First-principles data

We ran LDA on r2SCAN+rVV10 geometries on a free-standing slab model of the (011) surface of polar orthorhombic Pmn2_1 HfO$_2$ containing 3 cation layers (orientation given for a 3.4 × 5.1 × 3.8 Å bulk cell, uncapped, face labels follow the film's initial, as-cut polarization) (remark: not checked against measurements; the film left that phase as it relaxed, and what it became depends on the search) and found that its slab energy in excess of the bulk crystal divided by the total area of both surfaces is 1.259 J m⁻², its total energy relative to the bulk m-phase (P21/c) is 670.0 meV per cation and its difference in vacuum energy level, positively poled face minus negatively poled face is 0.00 eV.

We ran LDA on r2SCAN+rVV10 geometries on free-standing ZrO$_2$(111) (cubic P-43m parent phase, thickness of 5 cation layers) (after adsorption of 4 H$_2$O per 45 Å² on each of the two surfaces) (remark: not checked against measurements; the film left that phase as it relaxed, and what it became depends on the search) and found that its slab energy in excess of the bulk crystal and free H$_2$O at 0 K, divided by the total area of both surfaces is -0.685 J m⁻² and its energy above the monoclinic bulk (space group P21/c), with H$_2$O referenced to the free molecule at 0 K is -128.0 meV per cation.

When a free-standing (100) film of 8 cation layers cut from tetragonal (P42/nmc) Hf0.5Zr0.5O2 (indexed on a 3.6 × 3.6 × 5.2 Å cell, Hf and Zr in alternate planes, bare) is calculated with r2SCAN on r2SCAN+rVV10 geometries (remark: not checked against measurements; the film left that phase as it relaxed, and what it became depends on the search), the slab energy in excess of the bulk crystal divided by the total area of both surfaces is 1.322 J m⁻², the total energy relative to the bulk m-phase (P21/c) is 496.2 meV per cation and the magnitude of the vacuum potential step across the slab is 0.00 eV.